Calculated properties

Calculations on Ba₂Mg₂As₃ (No. 12) with r2SCAN+rVV10 yield an elastic constant C46 of -1.7 GPa.

With r2SCAN meta-GGA, we obtain for Tb₂Cu₂In (No. 127) an elastic constant C11 of 114 GPa, an elastic constant C12 of 59.8 GPa, an elastic constant C13 of 63.2 GPa, an elastic constant C33 of 103 GPa, an elastic constant C44 of 42.0 GPa and an elastic constant C66 of 33.0 GPa.

Calculations on Ca₂LaAg₂ (No. 127) with r2SCAN meta-GGA yield an elastic constant C11 of 60.8 GPa, an elastic constant C12 of 34.0 GPa, an elastic constant C13 of 28.8 GPa, an elastic constant C33 of 45.1 GPa, an elastic constant C44 of 20.4 GPa and an elastic constant C66 of 18.1 GPa.

With r2SCAN meta-GGA, we obtain for K₄Ru(NO₂)₆ (No. 148) an elastic constant C11 of 37.2 GPa, an elastic constant C12 of 11.2 GPa, an elastic constant C13 of 12.4 GPa, an elastic constant C33 of 32.3 GPa, an elastic constant C44 of 11.9 GPa and an elastic constant C14 of 2.3 GPa.